DFT results

According to PET-MAD-S 1.6 (machine-learned potential), trigonal MgHgZnSe3 (magnesium mercury zinc selenide) (space group P3m1) (under biaxial strain of -1% in the (11-20) plane) has a lowest optical phonon at the zone centre (negative if imaginary) of 29.82 cm⁻¹.

According to hybrid DFT (HSE06), CoPtNi2 (space group P4/mmm) (remark: doubtful: it relaxed to a cell whose proportions differ from the given one's by over 8%) has a transverse speed of sound in a polycrystal of 2.514 km/s and an elastic Debye temperature of 357.1 K.

According to MS-PBEl, rhombohedral SrBi2Al2O7 (strontium bismuth aluminum oxide) (space group R32) has a mean electron mass of 0.92 m_e.

At the DFT (r2SCAN) level, cubic Ca2Br3F (space group Pn-3m) shows a mean electron mass of 0.64 m_e.

At the SevenNet-0 (machine-learned potential) level, hexagonal LaSeF (space group P63mc) (remark: without LO-TO splitting) shows a top optical phonon of 231 cm-1.

At the hybrid DFT (HSE06) level, V2BC (space group Amm2) shows an energy of formation of -0.7 eV/atom.

At the hybrid DFT (HSE06) level, cubic TiRhCu4 intermetallic (space group F-43m) shows a density of states within about 0.2 eV of the Fermi level of 0.606 states/eV per atom.

At the DFT (r2SCAN) level, orthorhombic TiAu5 intermetallic (space group Cmmm) (under an applied pressure of 15 GPa) shows a longest distance from Ti to its first shell of neighbours of 2.839 Å and a change in volume of -7.679 %.

At the BLYP level, rhombohedral ScInS2 (scandium indium sulfide) (space group R3m) (under biaxial strain of -1.2% in the (0001) plane) shows a calculated smallest direct gap of 1.686 eV.

At the DFT (r2SCAN) level, monoclinic RhCuTe4 (rhodium copper telluride) (space group P2/m) shows a volume of 26 Å³/atom.

At the rev-vdW-DF2 level, rhombohedral WSTe (space group R3m) (+2% (0001) biaxial strain, out-of-plane dimension fixed) shows an energy relative to the unstrained cell of 11.50 meV/atom and a mean in-plane stress, positive in tension of 3.998 GPa.

At the r2SCAN+D3(BJ) level, BaZn2Sb (space group P4mm) shows a density of states within about 0.2 eV of the Fermi level of 0.511 states/eV per atom and a mean Fermi velocity of 4.102 10⁵ m/s.